DFT results

## wurtzite GaN (space group P63mc), Cd on Ga's site
HSE06 results
remark: this charge state isn't settled
d$_{NN}$(Cd–N) at q = +1: 2.13 Å
Cd off-site displacement, q = +1: 0.04 Å